Calculated properties

Calculations on a Mo atom occupying a Ti lattice site in rutile (titanium(IV) oxide) (M_tot = 2 μ_B at q = 0, M_tot = 3 μ_B at q = -1, metastable state at q = 0) with r2SCAN + one-dimensional multiphonon theory with HSE06 coupling (remark: the carrier changes its orbital on the way; depends on the cell's size; the host also self-traps holes; from an extrapolated curve; other routes probably dominate; such values missed their lab check badly, and real capture can be far faster) yield a σ_p(T = 300 K) for direct multiphonon capture of a hole at a defect of charge -1 of 2.2e-22 cm².
With HSE06 + one-dimensional multiphonon theory, we obtain for Na on Ga's site in beta-Ga2O3 in C2/m (on the Ga site with 6 O neighbours at a mean 2.00 Å, net spin 2 μB at charge +2 and 1 μB at charge +1) (remark: the host also self-traps holes; the repulsion is overstated; such values missed their lab check badly, and real capture can be far faster) a σ_p(T = 300 K) for direct multiphonon capture of a hole at a defect of charge +1 of 6.2e-21 cm², a σ_p(T = 150 K) for direct multiphonon capture of a hole at a defect of charge +1 of 1.3e-22 cm², a σ_p(T = 450 K) for direct multiphonon capture of a hole at a defect of charge +1 of 4.1e-20 cm², a hole capture coefficient C_p at 300 K by direct multiphonon capture, initial charge state +1 of 3.7e-14 cm³/s and an E_a(σ_p) near 300 K, q = +1 before capture of 0.13 eV.
With HISS + one-dimensional multiphonon theory with HSE06 coupling, we obtain for the vacancy-vacancy pair (V_O–V_O) in α-aluminum(III) oxide in R3̄c (total magnetic moment 0 μB for q = 0 and 1 μB for q = -1) (remark: such values missed their lab check badly, and real capture can be far faster) a direct nonradiative multiphonon electron capture cross section at T = 300 K, initial charge state 0 of 3.7e-14 cm².
With r2SCAN + one-dimensional multiphonon theory with HSE06 coupling, we obtain for the vacancy-In pair (V_Ga–In_Ga) in gallium mononitride (total magnetic moment 3 μB for q = 0 and 2 μB for q = -1) (remark: the spin is unsure; from an extrapolated curve; other routes probably dominate; such values missed their lab check badly, and real capture can be far faster) a direct nonradiative multiphonon electron capture cross section at T = 300 K, initial charge state 0 of 1.2e-22 cm² and a σ_p(T = 300 K) for direct multiphonon capture of a hole at a defect of charge -1 of 1.8e-15 cm².
Calculations on Re on Sn's site in rutile SnO2 in P42/mnm (net spin 2 μB at charge +1 and 3 μB at charge 0) with r2SCAN + one-dimensional multiphonon theory with HSE06 coupling (remark: one charge would lose its carrier to a band; from an extrapolated curve; such values missed their lab check badly, and real capture can be far faster) yield a σ_p(T = 300 K) for direct multiphonon capture of a hole at a defect of charge 0 of 4e-20 cm².
With r2SCAN + one-dimensional multiphonon theory with HSE06 coupling, we obtain for a Te vacancy in zinc telluride (total magnetic moment 1 μB for q = +1 and 0 μB for q = 0) (remark: one charge is never the lowest (negative U); one vibration describes it poorly; other routes probably dominate; such values missed their lab check badly, and real capture can be far faster) a direct nonradiative multiphonon electron capture cross section at T = 300 K, initial charge state +1 of 1.2e-14 cm².
Calculations on the O-In pair (Oᵢ–In_Si) in elemental silicon (total magnetic moment 0 μB for q = +1 and 1 μB for q = 0) with DD-r2SCAN + one-dimensional multiphonon theory with HSE06 coupling (remark: such values missed their lab check badly, and real capture can be far faster) yield a σ_p(T = 300 K) for direct multiphonon capture of a hole at a defect of charge 0 of 5.9e-15 cm².
With r2SCAN + one-dimensional multiphonon theory with HSE06 coupling, we obtain for a Pd atom occupying a Ti lattice site in tetragonal strontium titanium trioxide (total magnetic moment 1 μB for q = -1 and 2 μB for q = -2) (remark: depends on the cell's size; may include a distortion of the host itself; from an extrapolated curve; other routes probably dominate; such values missed their lab check badly, and real capture can be far faster) a σ_p(T = 300 K) for direct multiphonon capture of a hole at a defect of charge -2 of 1e-17 cm².
Calculations on a vacancy of B in BN in F-43m (net spin 3 μB at charge 0 and 2 μB at charge -1) with HSE06 + one-dimensional multiphonon theory (remark: the carrier changes its orbital on the way; other routes probably dominate; such values missed their lab check badly, and real capture can be far faster) yield a σ_p(T = 300 K) for direct multiphonon capture of a hole at a defect of charge -1 of 2.6e-20 cm², a σ_p(T = 150 K) for direct multiphonon capture of a hole at a defect of charge -1 of 4.8e-20 cm², a σ_p(T = 450 K) for direct multiphonon capture of a hole at a defect of charge -1 of 2.2e-20 cm², a hole capture coefficient C_p at 300 K by direct multiphonon capture, initial charge state -1 of 3e-13 cm³/s and an E_a(σ_p) near 300 K, q = -1 before capture of -0.02 eV.
With r2SCAN + one-dimensional multiphonon theory with HSE06 coupling, we obtain for the H-vacancy pair (Hᵢ–V_Si) in zinc-blende Si₀.₅Ge₀.₅ (ordered compound, not a random alloy, M_tot(q = -1) = 2 μB, M_tot(q = -2) = 1 μB) (remark: the spin is unsure; such values missed their lab check badly, and real capture can be far faster) a direct nonradiative multiphonon electron capture cross section at T = 300 K, initial charge state -1 of 2.1e-16 cm².
Calculations on Ag on Si's site in 3C-SiC in F-43m (net spin 3 μB at charge 0 and 2 μB at charge -1) with r2SCAN + one-dimensional multiphonon theory with HSE06 coupling (remark: the spin is unsure; the carrier changes its orbital on the way; from an extrapolated curve; such values missed their lab check badly, and real capture can be far faster) yield a direct nonradiative multiphonon electron capture cross section at T = 300 K, initial charge state 0 of 1e-15 cm².
Calculations on a P antisite on the In site in indium monophosphide (M_tot = 1 μ_B at q = +1, M_tot = 0 μ_B at q = 0, metastable state at q = 0) with HSE06 + one-dimensional multiphonon theory (remark: such values missed their lab check badly, and real capture can be far faster) yield a direct nonradiative multiphonon electron capture cross section at T = 300 K, initial charge state +1 of 4.4e-13 cm², a direct nonradiative multiphonon electron capture cross section at T = 150 K, initial charge state +1 of 1.1e-12 cm², a direct nonradiative multiphonon electron capture cross section at T = 450 K, initial charge state +1 of 2.5e-13 cm², a nonradiative electron capture coefficient at 300 K, direct multiphonon emission, for a center initially in charge state +1 of 1.8e-05 cm³/s and an activation energy of the electron capture cross-section near 300 K, charge state +1 of -0.04 eV.
With HISS + one-dimensional multiphonon theory with HSE06 coupling, we obtain for the W-Si pair (W_Hf–Si_Hf) in baddeleyite-type hafnium(IV) oxide (total magnetic moment 0 μB for q = +2 and 1 μB for q = +1) (remark: other routes probably dominate; such values missed their lab check badly, and real capture can be far faster) a direct nonradiative multiphonon electron capture cross section at T = 300 K, initial charge state +2 of 1.6e-21 cm².
Calculations on a P antisite on the Ga site in gallium monophosphide (total magnetic moment 0 μB for q = 0 and 1 μB for q = -1) with r2SCAN + one-dimensional multiphonon theory with HSE06 coupling (remark: such values missed their lab check badly, and real capture can be far faster) yield a direct nonradiative multiphonon electron capture cross section at T = 300 K, initial charge state 0 of 4e-14 cm².
Calculations on an interstitial H atom in wurtzite beryllium monoxide in P6₃mc (M_tot = 0 μ_B at q = +1, M_tot = 1 μ_B at q = 0, metastable state at q = +1) with DD-r2SCAN + one-dimensional multiphonon theory with HSE06 coupling (remark: one charge is never the lowest (negative U); one vibration describes it poorly; the carrier changes its orbital on the way; from an extrapolated curve; near or past the s-wave limit, so it only shows fast capture; such values missed their lab check badly, and real capture can be far faster) yield a direct nonradiative multiphonon electron capture cross section at T = 300 K, initial charge state +1 of 3.4e-13 cm².
With HSE06 + one-dimensional multiphonon theory, we obtain for the vacancy-Ga pair (V_Zn–Ga_Zn) in indium gallium zinc oxide in P2/m (cation-ordered structure, total magnetic moment 1 μB for q = +2 and 0 μB for q = +1) (remark: one charge is never the lowest (negative U); other routes probably dominate; such values missed their lab check badly, and real capture can be far faster) a direct nonradiative multiphonon electron capture cross section at T = 300 K, initial charge state +2 of 5.7e-15 cm², a direct nonradiative multiphonon electron capture cross section at T = 150 K, initial charge state +2 of 9.2e-15 cm², a direct nonradiative multiphonon electron capture cross section at T = 450 K, initial charge state +2 of 4.2e-15 cm², a nonradiative electron capture coefficient at 300 K, direct multiphonon emission, for a center initially in charge state +2 of 1.3e-07 cm³/s and an activation energy of the electron capture cross-section near 300 K, charge state +2 of -0.02 eV.
Calculations on C on O's site in HfZrO4 in Pc (on the O site with 2 Hf + 2 Zr neighbours at a mean 2.19 Å, net spin 0 μB at charge +2 and 1 μB at charge +1, in a metastable form at charge +2) with r2SCAN + one-dimensional multiphonon theory with HSE06 coupling (remark: one charge is never the lowest (negative U); from an extrapolated curve; other routes probably dominate; depends on where the coupling is taken; such values missed their lab check badly, and real capture can be far faster) yield a direct nonradiative multiphonon electron capture cross section at T = 300 K, initial charge state +2 of 2.6e-17 cm².
With HISS + one-dimensional multiphonon theory with HSE06 coupling, we obtain for Pd on In's site in bixbyite In2O3 in Ia-3 (on the In site with 6 O neighbours at a mean 2.18 Å, net spin 0 μB at charge +1 and 1 μB at charge 0) (remark: the carrier changes its orbital on the way; the host also self-traps holes; such values missed their lab check badly, and real capture can be far faster) a σ_p(T = 300 K) for direct multiphonon capture of a hole at a defect of charge 0 of 7.2e-19 cm².
Calculations on Ti on Hf's site in HfSiO4 in I41/amd (net spin 1 μB at charge +1 and 0 μB at charge 0) with HSE06 + one-dimensional multiphonon theory (remark: from an extrapolated curve; such values missed their lab check badly, and real capture can be far faster) yield a σ_p(T = 300 K) for direct multiphonon capture of a hole at a defect of charge 0 of 1.5e-18 cm², a σ_p(T = 150 K) for direct multiphonon capture of a hole at a defect of charge 0 of 3.7e-21 cm², a σ_p(T = 450 K) for direct multiphonon capture of a hole at a defect of charge 0 of 1.8e-17 cm², a hole capture coefficient C_p at 300 K by direct multiphonon capture, initial charge state 0 of 9.2e-12 cm³/s and an E_a(σ_p) near 300 K, q = 0 before capture of 0.18 eV.
With DD-r2SCAN + one-dimensional multiphonon theory with HSE06 coupling, we obtain for a Cl atom occupying a S lattice site in tungstenite (tungsten(IV) sulfide) in P6₃/mmc (total magnetic moment 0 μB for q = +1 and 1 μB for q = 0) (remark: such values missed their lab check badly, and real capture can be far faster) a σ_p(T = 300 K) for direct multiphonon capture of a hole at a defect of charge 0 of 4.6e-21 cm².
With HSE06 + one-dimensional multiphonon theory, we obtain for Os on Zn's site in wurtzite ZnO in P63mc (net spin 2 μB at charge +2 and 3 μB at charge +1, in a metastable form at charge +2) (remark: a lower electronic state was found; the spin is unsure; from an extrapolated curve; other routes probably dominate; such values missed their lab check badly, and real capture can be far faster) a direct nonradiative multiphonon electron capture cross section at T = 300 K, initial charge state +2 of 7e-15 cm², a direct nonradiative multiphonon electron capture cross section at T = 150 K, initial charge state +2 of 3.8e-16 cm², a direct nonradiative multiphonon electron capture cross section at T = 450 K, initial charge state +2 of 1.9e-14 cm², a nonradiative electron capture coefficient at 300 K, direct multiphonon emission, for a center initially in charge state +2 of 1.6e-07 cm³/s and an activation energy of the electron capture cross-section near 300 K, charge state +2 of 0.08 eV.
With DD-r2SCAN + one-dimensional multiphonon theory with HSE06 coupling, we obtain for Ga on Al's site next to a vacancy of Al in wurtzite AlN in P63mc (net spin 2 μB at charge +1 and 3 μB at charge 0) (remark: may be a broken-symmetry spin state; the carrier changes its orbital on the way; such values missed their lab check badly, and real capture can be far faster) a σ_p(T = 300 K) for direct multiphonon capture of a hole at a defect of charge 0 of 1.3e-17 cm².
Calculations on Fe on Al's site in rhombohedral LaAlO3 in R-3c (net spin 5 μB at charge 0 and 4 μB at charge -1) with HISS + one-dimensional multiphonon theory with HSE06 coupling (remark: from an extrapolated curve; other routes probably dominate; depends on where the coupling is taken; such values missed their lab check badly, and real capture can be far faster) yield a direct nonradiative multiphonon electron capture cross section at T = 300 K, initial charge state 0 of 5e-20 cm².
With DD-r2SCAN + one-dimensional multiphonon theory with HSE06 coupling, we obtain for the H-N pair (Hᵢ–N_C) in carbon in Fd3̄m (total magnetic moment 1 μB for q = +1 and 0 μB for q = 0) (remark: such values missed their lab check badly, and real capture can be far faster) a σ_p(T = 300 K) for direct multiphonon capture of a hole at a defect of charge 0 of 1.7e-16 cm².